According to HSE06+D3(BJ), trigonal ordered TiMoS2.5Te1.5 (P3m1, #156) (+2.25% uniaxial strain along [1-100], other dimensions held) has a N(E) within ~0.4 eV of EF of 0.192 states/eV per atom, an energy difference ΔE with respect to the unstrained lattice of 4.406 meV per atom and a uniaxial tensile stress (negative in compression) of 3.481 GPa.
At the rSCAN level, orthorhombic MgMnPt2 (Pmmm, #47) (at 1.5 GPa) shows a N(E) within ~0.4 eV of EF of 0.288 states/eV per atom and a largest atomic spin magnetic moment of 4.092 Bohr magnetons.
According to TM, hexagonal Al2InP3 (P6_322, #182) (-2.4% biaxial strain in the (10-10) plane) has a N(E) within ~0.4 eV of EF of 0.256 states/eV per atom, an energy difference ΔE with respect to the unstrained lattice of 10.12 meV per atom and an average in-plane stress (tensile positive) of -4.200 GPa.
At the HSE06 level, tetragonal Hf4GaPbAs6 (I-42m, #121) shows a N(E) within ~0.4 eV of EF of 0.320 states/eV per atom.